{"compound": "PdSO4", "space_group": "C2/c, #15", "method": "WC", "remark": "doubtful: it includes the strain energy of another functional's geometry", "formation enthalpy [eV atom⁻¹]": -0.9}
{"compound": "NbBSe", "space_group": "R-3m, #166", "system": "uniaxial [1-100] strain of +0.75%", "method": "v2-sregTM", "density of states N(E) averaged over approximately E_F ± 0.2 eV [states/eV per atom]": 0.224}
{"compound": "Ba2ScAgO4", "space_group": "P4/mmm, #123", "method": "LDA", "electron band mass [m_e]": 1.65}
{"compound": "LaAuSe2", "space_group": "Pnnm, #58", "method": "r2SCAN+SOC", "V/N [Å3/atom]": 29}
{"compound": "Ba2ScVO6", "space_group": "Fm-3m", "method": "r²SCAN", "lowest zone-centre optic mode frequency (negative when imaginary) [cm-1]": 103.9, "Tr(κ_L)/3 at 300 K [W/(m·K)]": 4.517, "orientation-averaged phonon thermal conductivity at 300 K for isotopically pure material [W/(m·K)]": 4.524}
{"compound": "SrSn4Se5", "space_group": "Immm, #71", "system": "uniaxial [010] strain of -3%", "method": "GGA-PBEsol", "remark": "without LO-TO splitting", "highest optical phonon frequency at Γ [cm-1]": 217}
{"compound": "InGa2AlAs4", "space_group": "I-4, #82", "method": "PET-OMat-S+D3(BJ) (machine-learned potential)", "remark": "without LO-TO splitting", "highest optical phonon frequency at Γ [cm-1]": 341}
{"compound": "ordered In0.2Al0.8P", "space_group": "Imm2, #44", "method": "evGW@r2SCAN", "calculated direct gap E_g,dir [eV]": 2.256}